Calculated properties

[r²SCAN] non-crystalline In–Ga–Zn oxide with [In]:[Ga]:[Zn] = 3:2:1, Ga atom (bonded to 4 O; 3.04 Å from the defect) at an O vacancy (charge +2; the missing O was bonded to 1 In, 2 Ga and 1 Zn; nearest metals In at 2.3 Å, Ga at 2.3 Å, Ga at 2.4 Å, Zn at 2.9 Å and Ga at 3.0 Å) (remark: not checked against measurements; a learned potential made the glass; without the cell's charged background, about 0.2 eV higher per unit of positive charge; with the core hole its sign may differ): ΔE_B(Ga 1s, initial state) with respect to the pristine-film Ga average = -0.09 eV, initial-state ΔBE(Ga 1s) vs. the same atom without the defect = 0.11 eV
[PW6B95-D3(BJ)//ωB97X-D3(BJ)] gas-phase ligand exchange SiH3N(CH3)2 + Si(CH3)3(N(CH3)2) → SiH2(N(CH3)2)2 + SiH(CH3)3 (remark: not checked against measurements): enthalpy change of the reaction at 298 K = -15.7 kJ mol⁻¹
[PBEsol on HSE06 geometries] monoclinic HfO2 (P21/c), Ca on Hf's site next to interstitial H, charge 0, spin 1/2, about C1 symmetry, nucleus: O with 2 Hf at 2.07 to 2.12 Å, 1 O at 2.31 Å and 1 Ca at 2.48 Å, with the most spin (remark: this charge is never the stable one): isotropic hyperfine parameter a for ¹⁷O = -31.9 MHz, ¹⁷O anisotropic HFCC A_aniso (A∥ = A_iso + 2A_aniso) = -73.4 MHz, ¹⁷O C_Q = -7.90 MHz, N↑ − N↓ in the atom's Voronoi cell = 0.488 electrons
[r²SCAN-D4//ωB97X-D3(BJ)] gaseous Cr(CO)4(NMe3), name: tetracarbonyl(trimethylamine)chromium (remark: not checked against measurements; the double hybrid and the other functionals disagree): IE_v = 7.41 eV
[r²SCAN] amorphous In-Zn oxide (In:Zn = 1:2), Zn atom (bonded to 4 O at 1.91 to 2.07 Å), defect-free, quenched sample 4 (remark: such values missed their lab check; a learned potential made the glass): ⁶⁷Zn NMR quadrupolar coupling parameter C_Q = -19.5 MHz, EFG asymmetry parameter η = 0.87
[HSE06 (partly with r²SCAN force constants) + T-matrix and Boltzmann transport] c-indium(III) oxide, B replacing In, C2-symmetric In site, charge +2, B relaxed off the site, no free-carrier scattering, 1e20 defects/cm³ (remark: the same calculation in r2SCAN missed its lab check on dopants that give free carriers; the defect's scattering is probably a little low): κ_L (300 K, defect IFC perturbation only) = 9.17 W/m·K
[r²SCAN] wurtzite aluminum nitride, As replacing Al, net spin 1 μB at charge -3 and 0 μB at charge -4 (remark: one charge is never the lowest (negative U); an unsure charge correction; one charge would lose its carrier to a band): ΔQ (-3/-4) = 1.72 amu^½ Å, max. atomic displacement, -3/-4 = 0.21 Å
[r²SCAN] cubic indium(III) phosphide (F-43m), antisite P on the In sublattice neighboring Mg replacing In, charge 0, C1 symmetry, local vibrational mode: the 6th highest of 12 found about its light atoms, mostly of atoms other than the defect's P and Mg, in a phonon gap (remark: further local modes may be missing): fraction of the mode's kinetic energy on one P atom 2.30 Å from the defect P atom = 0.41, fraction of the mode's kinetic energy on one P atom 2.31 Å from the defect P atom = 0.26, fraction of the mode's kinetic energy on one P atom 2.25 Å from the defect P atom = 0.10, mode kinetic energy fraction on the defect Mg = 0.03, squared amplitude of the normalized mass-weighted eigenvector on a P atom 2.55 Å from the defect Mg = 0.03, fraction of the mode's kinetic energy on a nearby In atom = 0.03
[rev-vdW-DF2] reaction Ru(C6H6)(chd)* → Ru(C6H6)* + chd* on Al-terminated RuAl(100) precovered with 22.3 Ru per nm², 1.61 nm² cell, chd: 1,3-cyclohexadiene (remark: this method missed its lab check on clean surfaces' barriers; the search may have missed a lower arrangement of the layer; no saddle, and the path may rise further): energy of the highest point on the proposed path relative to the gas-phase reactant = -5.18 eV
[r²SCAN] gallium(III) arsenide (GaAs) (F-43m), ordered alloy with Mn on 1 of 8 Ga sites, neutral Ga7MnAs8 cell of symmetry F-43m, in tension along [111], other stresses relaxed: length of the most stretched Ga–As bond at 0% tensile strain = 2.463 Å, length of the most stretched Ga–As bond at 1% tensile strain = 2.478 Å, length of the most stretched Ga–As bond at 2.5% tensile strain = 2.500 Å, length of the most stretched Ga–As bond at 5% tensile strain = 2.541 Å, length of the most stretched Ga–As bond at 7.5% tensile strain = 2.590 Å, length of the most stretched Ga–As bond at 10% tensile strain = 2.649 Å
[rev-vdW-DF2] (101) surface of α-cristobalite SiO2 with 4.9 Q³ silanols/nm², band of the antisymmetric Si-O stretch of O bonded to C and Si (mixed with the skeletal bend at Si bonded to C and three O; 2 modes per cell) at the reacting site after the step O-H* + Si(nPr)(OMe)3 → O-Si(nPr)(OMe)2* + MeOH, 1.6 nm² cell (remark: such values missed their lab check in r2SCAN+rVV10; the product may have lower forms): intensity-weighted average harmonic wavenumber = 790 1/cm
[r²SCAN with a full core hole] In-Ga-O in the amorphous phase (In:Ga at. ratio 1:2), O atom (of a hydroxyl; neighbours Ga at 1.91 Å (which has 5 O), Ga at 2.07 Å (5 O), In at 2.31 Å (6 O); H at 1.003 Å; 1.0 Å from the defect) at interstitial H (charge +1; as a hydroxyl; nearest metals Ga at 2.3 Å, Ga at 2.5 Å, Ga at 2.6 Å, In at 2.8 Å and In at 2.9 Å) (remark: such values missed their lab check; a learned potential made the glass): O K-edge NEXAFS onset shift referenced to the same atom without the defect = 2.02 eV, O K-edge absorption centroid shift relative to the same atom without the defect = 1.09 eV
[r²SCAN] In-Ga-O in the amorphous phase (In:Ga at. ratio 1:5), O atom (bonded to 3 Ga; to 2 Ga without the defect; 3.50 Å from the defect) at an O vacancy holding one H (charge -1; as H on metal; the missing O was bonded to 3 Ga; nearest metals Ga at 1.4 Å, Ga at 1.9 Å, Ga at 2.0 Å, Ga at 3.2 Å and Ga at 3.5 Å) (remark: not checked against measurements; a learned potential made the glass; metals trap two of the electrons, and in HSE06 such forms are almost never as stable as charge +1; without the cell's charged background, about 0.2 eV higher per unit of positive charge; with the core hole its sign may differ): ΔE_B(O 1s, initial state) with respect to the pristine-film O average = -0.26 eV, initial-state ΔBE(O 1s) vs. the same atom without the defect = 0.14 eV
[HSE06] germanium dangling bond back-bonded to three O atoms with an Br atom added, near the interface of GeO2 on germanium(001), 3.6 Å into the amorphous GeO2 from interface 2 (remark: one site in one model; a nearby site is lower; a lower state of another sort isn't counted; the site was built around H, so may be tight; a lower structure may be missing; not checked against measurements): energy gain on capture of a free Br atom (positive if bound) without change of the charge state 0 = 2.59 eV, energy gained on binding a free bromine atom when the Fermi level lies at germanium mid-gap = 2.59 eV
[RPBE//rev-vdW-DF2] the reaction SiHCl3* → SiCl3* + H* on Si-terminated Mo3Si(110) precovered with 3.0 CO per nm², 1.35 nm² cell (remark: the clean surface's value is doubtful): change in apparent activation energy relative to the clean surface, both measured from the gas phase = 0.23 eV
[HSE06] HZO (HfZrO4) (Pc), W replacing Hf neighboring Al replacing Hf, polar orthorhombic phase, Hf and Zr in alternate (001) planes, charge 0, spin 1/2, about C1 symmetry, nucleus: O with 1 Al at 2.07 Å, 2 Zr at 2.16 to 2.35 Å and 1 W at 2.23 Å, 2.23 Å from the atom with the most spin: smallest-magnitude principal value of the ¹⁷O hyperfine tensor = 1.72 MHz, ¹⁷O HFC principal value A_ii (second largest in magnitude) = 3.33 MHz, ¹⁷O A-tensor eigenvalue of largest magnitude = -9.99 MHz, core contribution to the ¹⁷O Fermi contact term = 2.18 MHz